| formula | space group | system | functional | result |
|---|---|---|---|---|
| Tl2ClI | No. 38 | - | WC | hole mass (harmonic mean over directions) 0.332 m_e |
| ZrTaW2Si8 | No. 21 | -3% uniaxial strain along [100] | PBEsol | density of states within about 0.4 eV of the Fermi level 0.380 states/eV per atom; uniaxial stress, positive in tension -5.258 GPa |
| Sn2SSe | - | sheet, +3.2% uniaxial strain in its plane, at right angles to a shortest lattice vector | LAK | calculated band gap 1.38 eV |
| RbNiI3 | P63/mmc | - | PBEsol+U | net magnetic moment 0.40 μB per atom |